When an O atom (bonded to 3 Ga and 1 Zn; to 3 Ga without the defect; 3.56 Å from the defect) at an O vacancy holding two H (charge +2; as one H on metal and a hydroxyl; the missing O was bonded to 3 Ga; nearest metals Ga at 1.8 Å, Ga at 1.8 Å, Ga at 2.5 Å, Ga at 3.3 Å and Ga at 3.4 Å) in amorphous Ga-Zn oxide (Ga:Zn = 5:1) is calculated with LAK on r2SCAN geometries (remark: such values missed their lab check; a learned potential made the glass), the C_Q(¹⁷O) is 2.73 MHz.

We ran HSE06 on r2SCAN geometries on an O atom (bonded to 2 In and 2 Ga at 1.95 to 2.25 Å) in amorphous In-Ga-O with In:Ga = 1:2 (pristine structure from quench run 6) (remark: such values missed their lab check; a learned potential made the glass) and found that its C_Q(¹⁷O) is 2.67 MHz.

When an O atom (bonded to 1 In and 2 Ga; 3.42 Å from the defect) at interstitial H (charge -1; as H on metal; nearest metals Ga at 1.5 Å, In at 2.3 Å, Ga at 2.3 Å, Ga at 3.5 Å and Ga at 3.5 Å) in amorphous In-Ga-O with In:Ga = 1:5 is calculated with DFT (r2SCAN) (remark: such values missed their lab check; a learned potential made the glass; usually not the lowest form at this charge; includes a lasting rearrangement of the glass), the C_Q(¹⁷O) is 5.43 MHz and the asymmetry η$_Q$ of the quadrupole coupling tensor is 0.60.